Calculated properties

crystal, functional, remark, thermochemical threshold at 0 K [eV]
"process e⁻ + Mo(N2) → Mo⁻ + N2 (DEA, gas phase)", ωB97M-V//ωB97X-D3(BJ), not checked against measurements, -0.63
the gas-phase dissociative ionization e⁻ + AlH(NHtBu) → Al(NHtBu)⁺ + H + 2 e⁻, B2GP-PLYP-D3(BJ)//ωB97X-D3(BJ), not checked against measurements, 9.51
the gas-phase dissociative ionization e⁻ + ZnEt(SMe) → Zn(SMe) + C2H5⁺ + 2 e⁻, PBE0-D3(BJ)//ωB97X-D3(BJ), not checked against measurements, 10.86
electron-induced dipolar dissociation of gaseous NbH5 into H⁻ and rearranged NbH4⁺, CCSD(T)//ωB97X-D3(BJ), not checked against measurements, 9.44